Simulation summary

r2SCAN+D3(BJ)-ATM run on AuAgCl6 (R-3), -1.5% biaxial strain in the (0001) plane finished: energy relative to the unstrained cell = 1.017 meV/atom, mean in-plane stress, positive in tension = -0.489 GPa
PET-OMAD-S (machine-learned potential) run on YNi2Si2 (I4/mmm, #139), +2% (110) biaxial strain finished: energy relative to the unstrained cell = 7.415 meV/atom, mean in-plane stress, positive in tension = 4.030 GPa
PET-OMat-S (machine-learned potential) run on Hf4IrAu (P4/mmm), +1% uniaxial strain along [001] finished: energy relative to the unstrained cell = 0.618 meV/atom, uniaxial stress, positive in tension = 0.956 GPa
PET-MAD-S 1.6 (machine-learned potential) run on CdZnSSe (P3m1, #156), -1.6% (0001) biaxial strain finished: energy relative to the unstrained cell = 4.078 meV/atom, mean in-plane stress, positive in tension = -1.722 GPa
PET-MAD-S 1.6 (machine-learned potential) run on FrCsPb2F6 (Fm-3m), -0.8% biaxial strain in the (111) plane finished: energy relative to the unstrained cell = 0.484 meV/atom, mean in-plane stress, positive in tension = -0.403 GPa
DFT (PBEsol) run on cubic perovskite CsYbCl3 (Pm-3m), +0.8% uniaxial strain along [110] finished: energy relative to the unstrained cell = 0.186 meV/atom, uniaxial stress, positive in tension = 0.287 GPa
PET-OMat-S (machine-learned potential) run on NbP2 (C2/m, #12), ε_[010] = +3.6%, uniaxial finished: energy relative to the unstrained cell = 11.16 meV/atom, uniaxial stress, positive in tension = 5.774 GPa
DFT (PBEsol) run on PtS (P42/m, #84), -0.75% (001) biaxial strain finished: energy relative to the unstrained cell = 1.496 meV/atom, mean in-plane stress, positive in tension = -1.914 GPa